At the HSE06 on HSE06+D3(BJ) geometries level, a Sn atom (bonded to 4 O at 2.21 to 2.29 Å; 1.7 Å into the SnO from the interface) in a stack of SnO(001) with an amorphous Al<sub>2</sub>O<sub>3</sub> overlayer (remark: one small model of the interface) shows an IAO atomic charge of tin in the electronic ground state of 0.93 e.
At the DFT-HSE06 level, an added Sn atom (bonded to 5 O at 1.97 to 2.12 Å; 2.3 Å into the amorphous InGaZn4O7 from the interface) at Sn on Zn's site with added H (charge +3; 3.3 Å into the amorphous InGaZn4O7 from the interface) in a stack of amorphous Al2O3 on amorphous InGaZn4O7 (remark: one small model of the interface) shows an IAO atomic charge of tin in the electronic ground state of 1.66 e.